Experiment gives bulk ZrS2 (P-3m1) a band gap of 1.82 eV. We ran HISS on an ultrathin sheet of rhombohedral ZrS₂ (zirconium sulfide) (R3̄m, no. 166) (5 ML) and found that its computed E_gap is 2.26 eV.

We ran hybrid DFT (HSE06) on orthorhombic Fe₂GeO₅(001) (Cmcm, no. 63) (9.4 Å thick) and found that its E_vac − E_VBM is 7.86 eV.

We ran hybrid DFT (HSE06) on Te_Se (4-fold site) in tetragonal Co₄GaSe₈ (cobalt gallium selenide) (I4̄m2, no. 119) (1 of 16 replaced) and found that its substitutional energy is 0.56 eV.

When monoclinic Nb-Pt-Ni compound NbPt₆Ni₂(100) (C2/m, no. 12) (5.5 Å thick) is calculated with hybrid DFT (HSE06), the computed E_gap is 0.00 eV.

We ran hybrid DFT (HSE06) on Rb2BaCd2Se2S2 (Cm) and found that its density is 4.211 g cm⁻³, its mean NN distance is 2.859 Å, its lattice parameter along the a axis is 17.17 Å, its cell length b is 4.417 Å, its lattice parameter c is 8.527 Å and its lattice angle β of the conventional cell is 113.0 degrees.

We ran DFT-PBEsol on neutral Cd_Cl in trigonal TlCdCrCl₆ (thallium cadmium chromium chloride) (P312, no. 149) (27-site supercell) and found that its computed energy gap between occupied and unoccupied states is 0.320 eV.

When Si_P in monoclinic BeGePAs (Cc, no. 9) (1 of 8 replaced) is calculated with hybrid DFT (HSE06) (remark: doubtful: it includes the strain energy of another functional's geometry), the substitutional energy is 2.00 eV.

We ran DFT (r2SCAN) on tetragonal Ca₂MnPd₃As₄ (calcium manganese palladium arsenide) (P4̄m2, no. 115) and found that its lattice parameter along the a axis is 4.252 Å and its lattice parameter c is 10.61 Å.

We ran DFT (LDA) on cubic V-Cr compound VCr (Fd3̄m, no. 227) (remark: doubtful: it includes the strain energy of another functional's geometry) and found that its E_f is -0.06 eV/atom.

We ran DFT (r2SCAN) on BaMnPF (P4/nmm) and found that its density of states N(E) averaged over approximately EF ± 0.4 eV is 0.277 states/eV per atom, its spin polarization around the Fermi energy is -37.72 % and its maximum site-projected spin moment is 4.310 Bohr magnetons.

We ran hybrid DFT (HSE06) on tetragonal AgAu₂VSe₄ (silver gold vanadium selenide) (P4̄2m, no. 111) and found that its density is 6.299 g cm⁻³, its mean NN distance is 2.449 Å, its lattice parameter along the a axis is 6.012 Å, its lattice parameter c is 6.335 Å, its avg. distance from Au to its 4 NNs is 2.552 Å and its avg. distance from Ag to its 4 NNs is 2.611 Å.

We ran PBEsol+D3(BJ) on a sheet of BiTe2 (C2/m) (2 layers) and found that its E_vac − E_VBM is 4.59 eV.